Simulation summary

P for Si in plane 2 (site 2, with 2 Ti and 3 Si as neighbours) at a contact of amorphous Ti0.50Si0.50 on Si, sample 14 by a tunnelling model on r²SCAN (our DFT code, on VASP's structure) -> log₁₀ of contact resistivity ρ_c in Ω-cm² -9.34
chemisorbed oxygen on Re(0001) with +7% lattice strain by BEEF-vdW (VASP, free layers: 2, layers: 4) -> oxygen adsorption energy (θ = 1/4 ML) -3.80 eV, ΔE_ads(O, 1/4 → 1/2 ML) -3.62 eV, work-function change Δφ at 1/4 monolayer 0.09 eV, wavenumber of the perpendicular mode of adsorbed O at 1/4 ML 468 cm⁻¹
N hopping along C(for Si⁰)-Si³⁺-S(for O) at a rough Si(001)/SiO2 interface (entry 19: Si-Si 2.35 Å, Si-O-Si 140°) by PET-MAD (a learned potential) -> E_form vs. the atom in crystalline Si -1.39 eV, diffusion barrier 2.25 eV
chemisorbed oxygen on Ir/Ru(0001) capped with one monolayer of Ru (+4% strain) by the mean of r²SCAN and BEEF-vdW -> oxygen adsorption energy (θ = 1/4 ML) -3.02 eV, ΔE_ads(O, 1/4 → 1/2 ML) -2.46 eV, E_ads(O) from 1/2 to 1 ML -1.99 eV, work-function change Δφ at 1/4 monolayer 0.23 eV, wavenumber of the perpendicular mode of adsorbed O at 1/4 ML 441 cm⁻¹, energy change ΔE for reversing the order of the top two layers beneath an oxygen adlayer 0.29 eV per atom